{"compound": "a-SiO1.45N0.36/GaN", "method": "dielectric-dependent PBE0", "remark": "a learned potential made the glass", "theoretical electronic band gap of the insulating layer [eV]": 7.40}
{"compound": "hexagonal AlB2(10-12) grown on orthorhombic As2O5(100)", "method": "r2SCAN+rVV10", "shortest nearest-neighbor distance across the interface [Å]": 1.49, "interface dipole potential [eV]": -2.23}
{"compound": "β′-NbRu(101) contact to zircon-type HfSiO4(100), lattice match 4", "method": "r2SCAN+rVV10 with HSE06 band edges", "remark": "this method failed a lab check: a barrier's change between two metals on one substrate", "n-type barrier height [eV]": 2.36, "p-type barrier height [eV]": 4.93}
{"compound": "fcc Al(100) grown on orthorhombic Al4CO4(010), lattice match 2", "method": "r2SCAN+rVV10", "remark": "this method failed a lab check: work of separation", "work of interfacial separation [J m-2]": 1.14}
{"compound": "Fm-3m KBr(100) on Fm-3m BaS(100)", "method": "r2SCAN+rVV10 with HSE06 band edges", "valence-band edge of KBr above that of BaS [eV]": -1.42, "conduction-band edge of KBr above that of BaS [eV]": 1.03}
{"compound": "Fm-3m Pt(100) on Cmcm Ta3N5(001), fit 3", "method": "r2SCAN+rVV10 with HSE06 band edges", "remark": "this method failed a lab check: a barrier's change between two metals on one substrate", "n-type barrier height [eV]": 0.848, "p-type barrier height [eV]": 1.39}
{"compound": "GaAs0.875Sb0.125/Zn0.4375Cd0.5625S on GaAs(110)", "method": "HSE06 + SOC", "valence-band edge of GaAs0.875Sb0.125 above that of Zn0.4375Cd0.5625S [eV]": 1.74, "theoretical band gap Eg of GaAs0.875Sb0.125 [eV]": 1.07, "theoretical band gap Eg of Zn0.4375Cd0.5625S [eV]": 2.50}
{"compound": "trigonal BaMg2P2(0001) grown on cubic SiGe(110)", "method": "r2SCAN+rVV10", "work of interfacial separation [J m-2]": 1.10, "shortest nearest-neighbor distance across the interface [Å]": 2.27, "interface dipole potential [eV]": -1.70}
{"compound": "MoSi2-type TaNi2(112) grown on hexagonal Ru(0001), lattice match 3", "method": "r2SCAN+rVV10", "work of interfacial separation [J m-2]": 4.99, "shortest nearest-neighbor distance across the interface [Å]": 2.36, "contact potential difference [eV]": -0.605}
{"compound": "AlB2-type YSi2(10-11) grown on cubic LuMg(100)", "method": "r2SCAN+rVV10", "work of interfacial separation [J m-2]": 2.58, "shortest nearest-neighbor distance across the interface [Å]": 2.75, "contact potential difference [eV]": 0.877}
{"compound": "R32 Ni3Se2(10-11) on Pnnm RuSb2(101)", "method": "r2SCAN+rVV10 with HSE06 band edges", "remark": "this method failed a lab check: a barrier's change between two metals on one substrate", "n-type barrier height [eV]": 0.269, "p-type barrier height [eV]": 0.252}
{"compound": "Cd8LiNi4", "space_group": "I4/mmm, #139", "method": "DFT (r2SCAN)", "modulus of rigidity [GPa]": 36, "tensile modulus [GPa]": 94}